{"formula": "(010)-oriented CuZn3Ga surface", "sg": "#63", "case": "17.2 Å film", "xc": "DFT (LDA)", "work function Φ [eV]": 4.00}
{"formula": "AuZn5", "sg": "P21/m", "case": "(001) surface, 11.3 Å film", "xc": "HSEsol", "work function Φ [eV]": 4.60}
{"formula": "(10-10)-oriented Ti3TaSn2 surface", "sg": "#164", "case": "4.0 Å film", "xc": "DFT-r2SCAN", "work function Φ [eV]": 4.45}
{"formula": "(10-10)-oriented Sc3FeIn3Ge2 surface", "sg": "#189", "case": "6.1 Å film", "xc": "DFT-HSE06", "remark": "doubtful", "work function Φ [eV]": 3.82}
{"formula": "BaY4In5", "sg": "P4/mmm", "case": "(110) surface, 10.7 Å film", "xc": "WC", "work function Φ [eV]": 2.82}
{"formula": "TaSeTe", "sg": "#156", "case": "ultrathin sheet, 4 layers", "xc": "DFT (LDA)", "remark": "doubtful", "work function Φ [eV]": 5.01}
{"formula": "(110)-oriented titanium monoselenide surface", "sg": "#62", "case": "7.5 Å film", "xc": "DFT (LDA)", "work function Φ [eV]": 3.99}
{"formula": "Y2PtIn", "case": "(110) film, about 10 Å thick (on the ordered crystal's own axes), with Cd for the outermost In", "xc": "optB86b-vdW", "work function Φ [eV]": 3.50}
{"formula": "PuSbTe", "sg": "P4/nmm", "case": "(100) surface, 10.7 Å film", "xc": "DFT-PBEsol", "work function Φ [eV]": 4.15}
{"formula": "AuAg4", "case": "slab model of the (001) surface, about 10 Å thick ({100} on the underlying cubic axes), with Li for the outermost Ag", "xc": "DFT-PBEsol", "work function Φ [eV]": 2.94}
{"formula": "(110)-oriented Ir3Ni surface", "sg": "#47", "case": "4.4 Å film", "xc": "HSEsol", "work function Φ [eV]": 5.51}
{"formula": "(001)-oriented Mn3Fe4 surface", "sg": "#139", "case": "9.8 Å film", "xc": "r2SCAN+rVV10", "work function Φ [eV]": 3.68}